Simulation summary

Task: estimate the PET-MAD-S 1.6 (machine-learned potential) result for PbGe3Si2N8 (space group #6) (-1.2% strain applied along the [010] axis).
Answer: elastic strain energy 2.057 meV atom⁻¹ and applied uniaxial stress (σ > 0 for tension) -4.495 GPa

Task: estimate the DFT-LDA result for Co4Ge7Si (space group C2) (+1.5% uniaxial strain along [100]).
Answer: computed bandgap energy 0.00 eV